{"compound": "Pb2SnHgTe4", "space_group": "P4/mmm", "method": "DFT-PBEsol", "volume [A^3/atom]": 31.3}